Calculated properties

Formula, Symmetry, Case, Method, Remark, Result
Ir2NiSi6 (iridium nickel silicide), Immm, -, RPBE, doubtful: it includes the strain energy of another functional's geometry, formation energy -0.38 eV per atom
(110) B2 CoGa surface, -, t_film = 6.1 Å, MACE-MPA-0 (machine-learned potential), -, surface energy 1.48 J/m²
In3GaN4, Pm, -, DFT (PBE), -, volume 14.9 Å³ per atom
LaYTe6 (lanthanum yttrium telluride), Amm2, "two-dimensional crystal, 1L", PBE+D3(BJ), -, formation energy -0.97 eV per atom